First-principles data

Rb2PuCl5 [Pnma]
functional: hybrid DFT (HSE06)
calculated band gap: 3.48 eV

C4H20I8N2O4Sb2 [P21/c, monoclinic]
functional: hybrid DFT (HSE06)
calculated band gap: 2.60 eV

Co3Ir7 [C2/m, monoclinic]
functional: DFT (r2SCAN)
calculated band gap: 0.00 eV

LaMgSb3 [Pbcm, orthorhombic]
functional: r2SCAN+rVV10
calculated band gap: 0.00 eV

Ti3Nb [Amm2, orthorhombic]
functional: DFT (r2SCAN)
calculated band gap: 0.00 eV
expt.: Ti3Nb (phase not stated): band gap = 0 eV (a metal, no gap)

Sc4SnC2Se [P-6m2]
functional: DFT (r2SCAN)
calculated band gap: 0.00 eV

Cs2Y2Te3Se [P3m1]
functional: hybrid DFT (HSE06)
calculated band gap: 1.86 eV

Nb2Ni4Zn3 [P-3m1, trigonal]
functional: DFT (r2SCAN)
calculated band gap: 0.00 eV

Rb2Tl3Br5 [C2/m, monoclinic]
functional: r2SCAN+rVV10
calculated band gap: 2.80 eV

Cu2C2N3H2Br2 [C2/c, monoclinic]
functional: hybrid DFT (HSE06)
calculated band gap: 1.65 eV

Li6CrBr8 [I4/mmm, tetragonal]
functional: hybrid DFT (HSE06)
calculated band gap: 2.57 eV

BaMnO2 [Pnma, orthorhombic]
functional: r2SCAN+U
calculated band gap: 1.82 eV

FeSiF6 [P-1]
functional: hybrid DFT (HSE06)
calculated band gap: 4.33 eV

BaIn2Te4 [Cccm, orthorhombic]
functional: hybrid DFT (HSE06)
calculated band gap: 1.66 eV

Sr4PtTi3O12 [P4/m, tetragonal]
functional: hybrid DFT (HSE06)
calculated band gap: 2.70 eV

CaMnIn4S8 [R3m, rhombohedral]
functional: hybrid DFT (HSE06)
calculated band gap: 0.77 eV

Rb2WF7 [C2/c, monoclinic]
functional: hybrid DFT (HSE06)
calculated band gap: 2.16 eV

Y2FePuO8 [Cmmm, orthorhombic]
functional: hybrid DFT (HSE06)
calculated band gap: 2.72 eV

Ba4ZrOs3O12 [R-3m, rhombohedral]
functional: hybrid DFT (HSE06)
calculated band gap: 1.18 eV

La2Ni3GaGe4 [P-4m2, tetragonal]
functional: DFT (r2SCAN)
calculated band gap: 0.00 eV

Pt6CdSn [P4/mmm, tetragonal]
functional: DFT (r2SCAN)
calculated band gap: 0.00 eV

MnPaI6 [C2/m]
functional: hybrid DFT (HSE06)
calculated band gap: 2.95 eV

BaIn2As2 [P2/m, monoclinic]
functional: hybrid DFT (HSE06)
calculated band gap: 0.69 eV

Hf7As4 [C2/m, monoclinic]
functional: DFT (r2SCAN)
calculated band gap: 0.00 eV